amorphous Al2O3 with 7.2 OH per nm², reaction O-H* + MoO2Cl2 → O-MoO2Cl* + HCl at a full inhibitor layer of ethanol (bound by EtOH + OH* → C2H5O* + H2O; 5.4 per nm²), less one molecule per cell,, 1.11 nm² cell, gas at 10 Pa | transition-state theory on rev-vdW-DF2//r2SCAN+rVV10 (remark: not checked against measurements; one patch of a glass that a learned potential made; the slab has a lower form; with estimated vibrations) | log10(k/s⁻¹) from the adsorbed state at 400 °C 8.2
methyl-terminated amorphous SiO$_{2}$ with residual OH (2.8 Si-CH$_{3}$ and 1.4 OH per nm²), a model of SiOCH, reaction O-H* + Ru(tmm)(CO)3 → O-Ru(CO)3(tmm·H)* (Ru(tmm)(CO)3 = tricarbonyl(trimethylenemethane)ruthenium) at a full inhibitor layer of (dimethylamino)dimethyl(octyl)silane (bound by SiMe2(nOct)(NMe2) + H* → SiC10H23* + C2H7N; 0.7 per nm²), A = 1.45 nm², P = 10 Pa | transition-state theory on HSE06-D3(BJ)//r2SCAN+rVV10 (remark: not checked against measurements; one patch of a glass that a learned potential made; the slab may have a lower form; with estimated vibrations) | log10(k/s⁻¹) from the adsorbed state at 250 °C -14.0
bare W(110), reaction Hf(MeCp)2Me(OMe) → Hf(MeCp)2(OMe)* + Me* (Hf(MeCp)2Me(OMe) = methoxo(methyl)bis(methylcyclopentadienyl)hafnium) at a full inhibitor layer of butylphosphonic acid (bound by BuPO3H2 → PC4H10O3* + ½ H2; 5.4 per nm²), 1.48 nm² cell, gas at 10 Pa | transition-state theory on optB88-vdW//r2SCAN+rVV10 (remark: not checked against measurements; a surface atom is drawn up, over an unknown barrier; from a constrained structure, not a true saddle; its electronic state is in doubt; the inhibitors move aside, over an unknown barrier; with estimated vibrations) | log10(k/s⁻¹) from the adsorbed state at 250 °C -101.7
clean Cu(111), reaction Hf(NMe2)4 → C8H23HfN4* + H* (by C-H scission; Hf(NMe2)4 = tetrakis(dimethylamido)hafnium) at a full inhibitor layer of ethanol (bound by EtOH → C2H5O* + ½ H2; 4.7 per nm²), less one molecule per cell,, A = 1.48 nm², P = 10 Pa | transition-state theory on optB88-vdW//r2SCAN+rVV10 (remark: not checked against measurements; from a constrained structure, not a true saddle; the inhibitors move aside, over an unknown barrier; with estimated vibrations) | log10(k/s⁻¹) from the adsorbed state at 250 °C 0.9
amorphous Si$_{3}$N$_{4}$ with surface densities of 4.3 NH$_{2}$ and 4.3 NH per nm², reaction [CH3O3S]* + Hf(NMe2)4 → NMe2* + [CH3O3S]Hf(NMe2)3 (Hf(NMe2)4 = tetrakis(dimethylamido)hafnium) at a full inhibitor layer of methanesulfonic acid (bound by MeSO3H + NH2* → CH3SO3* + NH3; 3.4 per nm²), A = 1.16 nm², P = 10 Pa | transition-state theory on rev-vdW-DF2//r2SCAN+rVV10 (remark: not checked against measurements; a higher saddle may lie on the way; an unconfirmed saddle; its edge-sharing tetrahedra may be unusually reactive; one patch of a glass that a learned potential made; the slab has a lower form; with estimated vibrations) | log10(k/s⁻¹) from the adsorbed state at 250 °C -22.8
clean Mo(110), reaction MoO2Cl2 → MoO2Cl* + Cl* at a full inhibitor layer of butylamine (bound by BuNH2 → C4H10N* + ½ H2; 5.9 per nm²), less one molecule per cell,, A = 1.54 nm², P = 10 Pa | transition-state theory on rev-vdW-DF2//r2SCAN+rVV10 (remark: not checked against measurements; from a constrained structure, not a true saddle; the adsorbed precursor is ionized, so this holds only at about one per cell; the inhibitors move aside, over an unknown barrier; the rate leaves out the wait in a deeper state, so may be far too fast; the top may be a constrained point on the way into the layer; with estimated vibrations) | log10(k/s⁻¹) from the adsorbed state at 400 °C 1.6
clean Ru(0001), reaction [C4H7O2]* + Hf(NMe2)4 → NMe2* + [C4H7O2]Hf(NMe2)3* (Hf(NMe2)4 = tetrakis(dimethylamido)hafnium) at a full inhibitor layer of butanoic acid (bound by nPrCOOH → C4H7O2* + ½ H2; 6.3 per nm²), A = 1.57 nm², P = 10 Pa | transition-state theory on rev-vdW-DF2//r2SCAN+rVV10 (remark: not checked against measurements; a surface atom is drawn up, over an unknown barrier; from a constrained structure, not a true saddle; its electronic state is in doubt; with estimated vibrations) | log10(k/s⁻¹) from the adsorbed state at 250 °C -79.3
amorphous HfO$_{2}$ film surface with an areal OH density of 6.7/nm², reaction O-H* + Hf(NMe2)4 → O-Hf(NMe2)3* + HNMe2 (Hf(NMe2)4 = tetrakis(dimethylamido)hafnium) at a full inhibitor layer of hexanethiol (bound by HexSH + OH* → C6H13S* + H2O; 4.2 per nm²), less one molecule per cell,, A = 1.19 nm², P = 10 Pa | transition-state theory on ωB97M-V//r2SCAN+rVV10 (remark: not checked against measurements; an unconfirmed saddle; one patch of a glass that a learned potential made; with estimated vibrations) | log10(k/s⁻¹) from the adsorbed state at 250 °C -3.5
clean Co(0001), reaction Hf(NMe2)4 → Hf(NMe2)3* + NMe2* (Hf(NMe2)4 = tetrakis(dimethylamido)hafnium) at a full inhibitor layer of 3-hexyne (bound by hexyne → C6H9* + ½ H2; 3.4 per nm²), A = 1.47 nm², P = 10 Pa | transition-state theory on optB88-vdW//r2SCAN+rVV10 (remark: not checked against measurements; from a constrained structure, not a true saddle; with estimated vibrations) | log10(k/s⁻¹) from the adsorbed state at 250 °C -25.2